First-principles data

r²SCAN run on GaCuScLi (F-43m) finished: crystal density = 5.27 g/cm3, E_hull (compound itself excluded from the hull) = -20 meV/atom
r2SCAN+U run on CrBe2F7 (Imma) finished: min. optical phonon freq. (Γ point) = 71 cm⁻¹, maximum zone-center phonon frequency without the nonanalytic correction = 952 cm⁻¹
r2SCAN+rVV10 run on SrRa7O8 (P4/mmm) finished: crystal density = 8.31 g/cm3, E_hull (compound itself excluded from the hull) = 28 meV/atom
r²SCAN run on Sn2Ir2Ti (P-3m1) finished: net magnetization = 0.00 μ_B/atom